First-principles data

crystal, case, functional, remark, nuclear quadrupole coupling constant of ¹⁷O [MHz], N↑ − N↓ in the atom's Voronoi cell [electrons]
monoclinic ZrO₂, "germanium-titanium pair (Ge_Zr–Ti_Zr), charge +1, spin 1/2, about C1 symmetry, nucleus: O with 1 Ge at 1.88 Å, 2 Zr at 2.26 to 2.77 Å and 1 Ti at 2.44 Å, 2.3 Å from the atom with the most spin", r2SCAN on HSE06 geometries, "a lower, rearranged state exists", 5.50, 0.260
rock-salt MgO, "fluorine-titanium pair (F_O–Ti_Mg), charge +1, spin 1, about C4v symmetry, nucleus: O with 6 Mg at 2.09 to 2.11 Å, 4.69 Å from the atom with the most spin, mean of 4 alike", r2SCAN on HSE06 geometries, -, 0.11, 0.001